DFT results

Crystal, Space group, experiment, Method, Result
Cu₂ZnGaSi₂P₃S₃, "P2, No. 3", -, r²SCAN+rVV10, crystallographic density D_x 3.86 g/cc; signed distance to the hull of all other phases (positive above) 10 meV atom⁻¹; cohesion energy 4.07 eV per atom
Zr₈Al₄C₁₁, "P6₃/mmc, No. 194", -, r²SCAN, crystallographic density D_x 5.64 g/cc; signed distance to the hull of all other phases (positive above) 99 meV atom⁻¹; cohesion energy 6.94 eV per atom; DOS(E_F) 0.16 per eV per atom
Sn3TeS5, I212121, -, r²SCAN+rVV10, crystallographic density D_x 4.03 g/cc; signed distance to the hull of all other phases (positive above) 111 meV atom⁻¹; cohesion energy 3.50 eV per atom
Bi₃Sb, "R3m, No. 160", -, rev-vdW-DF2, crystallographic density D_x 8.93 g/cc; signed distance to the hull of all other phases (positive above) 13 meV atom⁻¹; DOS(E_F) 0.09 per eV per atom
O3-NaVS₂, -, -, r²SCAN+rVV10, crystallographic density D_x 3.21 g/cc; signed distance to the hull of all other phases (positive above) -49 meV atom⁻¹; cohesion energy 4.39 eV per atom
TaCo₃, "P6₃/mmc, No. 194", "TaCo3 (α, Cu3Au type, Pm-3m): density = 12.25 g/cm³ (X-ray density, metastable phase, X-ray diffraction)", r²SCAN, crystallographic density D_x 12.46 g/cc; DOS(E_F) 0.599 per eV per atom
ordered Mg₀.₅Zn₀.₅Cl₂, "P2₁/c, No. 14", -, r²SCAN, crystallographic density D_x 2.69 g/cc; signed distance to the hull of all other phases (positive above) 34 meV atom⁻¹; cohesion energy 3.13 eV per atom
PdPbBi, "I4mm, No. 107", -, r²SCAN, crystallographic density D_x 11.40 g/cc; signed distance to the hull of all other phases (positive above) 25 meV atom⁻¹; cohesion energy 3.26 eV per atom; DOS(E_F) 0.37 per eV per atom
PbZrS₃, "Pnma, No. 62", -, r²SCAN+rVV10, crystallographic density D_x 5.65 g/cc; cohesion energy 4.99 eV per atom
ordered Mg₀.₂Zn₀.₈Te, "P3m1, No. 156", -, r²SCAN+rVV10, crystallographic density D_x 5.27 g/cc; signed distance to the hull of all other phases (positive above) 17 meV atom⁻¹; cohesion energy 2.72 eV per atom
Ni₅Ti₃O₁₂, "R3̄, No. 148", -, r²SCAN+U, crystallographic density D_x 5.29 g/cc; signed distance to the hull of all other phases (positive above) 20 meV atom⁻¹
Ra₂Sn, "Fm3̄m, No. 225", -, r²SCAN, crystallographic density D_x 5.85 g/cc; signed distance to the hull of all other phases (positive above) 32 meV atom⁻¹; cohesion energy 2.66 eV per atom
Al₂Ti₅Si₂N₁₀, "P3̄m1, No. 164", -, r²SCAN, crystallographic density D_x 4.27 g/cc; signed distance to the hull of all other phases (positive above) 86 meV atom⁻¹; cohesion energy 6.23 eV per atom; DOS(E_F) 0.24 per eV per atom
Cs₂SrO₂, "Ibam, No. 72", -, r²SCAN, crystallographic density D_x 4.75 g/cc; signed distance to the hull of all other phases (positive above) 96 meV atom⁻¹; cohesion energy 3.53 eV per atom
ZrN, "P3̄m1, No. 164", "ZrN (Fm-3m): density = 7.32 g/cm³ (theoretical density); ZrN (cubic, Fm-3m): cohesive energy = 7.51 eV per atom (atomization energy from thermochemical data at 298 K)", r²SCAN+rVV10, crystallographic density D_x 7.28 g/cc; signed distance to the hull of all other phases (positive above) 46 meV atom⁻¹; cohesion energy 7.38 eV per atom; DOS(E_F) 0.27 per eV per atom
Cd₂TeI₂, "R3̄m, No. 166", -, r²SCAN+D4, crystallographic density D_x 6.11 g/cc; signed distance to the hull of all other phases (positive above) 59 meV atom⁻¹